Computed values

Formula & Space group & Case & Theory & Result \\
\hline
Mg3Sc2Ru & P4/mmm & Cd substituting for Mg (next to 12 Mg), 1 in 27 & r2SCAN+rVV10 & electronic DOS in a window of about ±0.4 eV centered on the Fermi energy 0.415 states/eV per atom \\
Ga$_{4}$NP$_{2}$Sb & Pmm2, no. 25 & Te substituting for Sb, 1 in 4 & r2SCAN+SOC & electronic DOS in a window of about ±0.4 eV centered on the Fermi energy 0.120 states/eV per atom \\
PtNi$_{5}$Al$_{6}$ & P4/mmm, no. 123 & - & LDA & electronic DOS in a window of about ±0.4 eV centered on the Fermi energy 0.411 states/eV per atom \\
Ti$_{2}$Ir$_{2}$Co$_{2}$ZnAl & P$\bar{4}$m2, no. 115 & neutral Zn-on-Al antisite, 32-atom cell & PBEsol & electronic DOS in a window of about ±0.4 eV centered on the Fermi energy 0.467 states/eV per atom; spin polarisation in the vicinity of the Fermi level 30.40 %; net spin magnetic moment per cell 2.929 μ_B; largest atomic spin magnetic moment 0.450 μ_B \\
V2TiMoS8 & Pmm2 & neutral Mo-on-V antisite (site 1 of 2), 24-atom cell & HSE06+D3(BJ) & electronic DOS in a window of about ±0.4 eV centered on the Fermi energy 0.125 states/eV per atom; spin polarisation in the vicinity of the Fermi level -6.37 %; net spin magnetic moment per cell 4.533 μ_B; largest atomic spin magnetic moment 1.168 μ_B \\
rubidium copper trifluoride & P4/mbm, no. 127 & - & r2SCAN & electronic DOS in a window of about ±0.4 eV centered on the Fermi energy 0.289 states/eV per atom \\
HfTaPd$_{6}$ & P6$_{3}$/mmc, no. 194 & - & PBEsol & electronic DOS in a window of about ±0.4 eV centered on the Fermi energy 0.339 states/eV per atom \\
PtNiCu6 & C2/m & neutral Ni-on-Pt antisite, 32-atom cell & HISS & electronic DOS in a window of about ±0.4 eV centered on the Fermi energy 0.240 states/eV per atom \\
In$_{3}$GaP$_{2}$Sb$_{2}$ & Pm, no. 6 & neutral Sb vacancy defect (next to 1 Ga and 3 In), 32-atom cell & PBEsol & electronic DOS in a window of about ±0.4 eV centered on the Fermi energy 0.152 states/eV per atom \\
MgZr$_{3}$N & Pmmm, no. 47 & As substituting for N, 1 in 6 & r2SCAN & electronic DOS in a window of about ±0.4 eV centered on the Fermi energy 0.643 states/eV per atom \\
Ni3Ti-type TiPt$_{3}$ & - & - & rev-vdW-DF2 & electronic DOS in a window of about ±0.4 eV centered on the Fermi energy 0.576 states/eV per atom \\
Sc$_{2}$RuNi & Fm$\bar{3}$m, no. 225 & - & rev-vdW-DF2 & electronic DOS in a window of about ±0.4 eV centered on the Fermi energy 0.467 states/eV per atom \\